Calculations on Co substituting for Si at the coincidence interface of B20 CoSi(001) with O-terminated α-quartz SiO2(0001) (one antisite atom per 1.54 nm², matched at 8:7 surface cells, rotated by 0°, SiO2 strained by 2.9% and 1.8%) with DFT (r2SCAN) (remark: not checked against measurements; an idealized interface, with no sites tried inside the SiO2; the partner has distorted; the host has moments that may be an artifact; the interface was relaxed in a higher electronic state) yield a segregation energy from a substitutional site in bulk CoSi (negative if bound) (most stable site) of -0.95 eV.